Sn₃SiGe₄ [#215] by LAK (remark: doubtful: it includes the strain energy of another functional's geometry) -> energy of mixing from SiGe and SnGe in the F-43m structure 43.67 meV/atom
SnSiGe₂ [#115] by MACE-MPA-0 (machine-learned potential) -> energy of mixing from SiGe and SnGe in the F-43m structure 54.11 meV/atom
SnSi₃Ge₄ [#215] by PET-OMAD-S (machine-learned potential) -> energy of mixing from SiGe and SnGe in the F-43m structure 33.86 meV/atom